Calculated properties

Crystal  System  Functional  Substitution energy [eV]
stannite Cu2CdSnSe4  Rh replacing Sn (Rh_Sn), 1/4 substitution  GGA-PBEsol  1.41